Simulation summary

We ran DFT-r2SCAN on a Zn atom (bonded to 4 O; 3.17 Å from the defect) at an O vacancy (charge +2; the missing O was bonded to 4 Zn; nearest metals Zn at 2.0 Å, Zn at 2.4 Å, Zn at 2.4 Å, Zn at 2.5 Å and Zn at 3.2 Å) in In-Zn-O in the amorphous phase (In:Zn at. ratio 1:5) (remark: such values missed their lab check; a learned potential made the glass; includes a lasting rearrangement of the glass; the sign means little, as η is near 1) and found that its quadrupole coupling C_Q of ⁶⁷Zn is -16.4 MHz and its field-gradient asymmetry η is 0.98. When a Zn atom (bonded to 5 O at 2.00 to 2.43 Å) in amorphous InGaZnO4 (cooled at 270 K/ps) (defect-free, quenched sample 6) is calculated with LAK on r²SCAN geometries (remark: such values missed their lab check; a learned potential made the glass), the quadrupole coupling C_Q of ⁶⁷Zn is 22.0 MHz.